DFT results

When acid attack by aqueous H3O⁺ on the silicon nitride model cluster Si(NH2)2(OH)-NH2 with hydrolysis of its Si–N bond (3 additional explicit water molecules, 1 M etchant, associative mechanism) is calculated with ωB97M-V/SMD//B3LYP-D4 (remark: this method missed its lab check), the Gibbs energy of the second intermediate relative to the separated reactants (adduct, 25 °C) is -1.3 kJ/mol, the Gibbs energy of the third intermediate relative to the separated reactants (adduct, 25 °C) is -83.0 kJ/mol and the Gibbs energy of the fourth transition state relative to the separated reactants (Si-N breaks, 25 °C) is -49.5 kJ/mol.

We ran ωB97M-V/SMD//B3LYP-D4 on the breaking of the Ge-O bond of GeH3-OH with HF as the aqueous etchant (3 additional explicit water molecules, 1 M etchant, associative mechanism) (remark: this method missed its lab check) and found that its Gibbs energy of the second intermediate relative to the separated reactants (adduct, 25 °C) is 5.5 kJ/mol and its Gibbs energy of the product complex relative to the separated reactants (25 °C) is 10.7 kJ/mol.

When wet etching of the Si-O bond of Si(OH)3-OAl(OH)3⁻ by OH⁻ (cluster model of a silicate of Al) (3 additional explicit water molecules, 1 M etchant, associative mechanism) is calculated with LC-ωPBE-D3(BJ)/SMD//B3LYP-D4 (remark: this method missed its lab check; continuum solvation is poor at so high a charge; includes the metal's uptake of water; the metal may hold too few waters; forms with a further bridge, which can be much lower, were left out), the Gibbs energy of the second intermediate relative to the separated reactants (adduct, 25 °C) is 58.5 kJ/mol and the Gibbs energy of the third transition state relative to the separated reactants (Si-O breaks, 25 °C) is 72.9 kJ/mol.